{"formula": "fcc Cu Σ13 (320)[001] symmetric tilt grain boundary containing Y", "case": "one segregated atom for every 0.69 nm² of boundary", "xc": "r2SCAN", "remark": "this method missed its lab check", "lowest segregation energy, referenced to a substitutional site in bulk Cu (negative values favour segregation) [eV]": -1.82}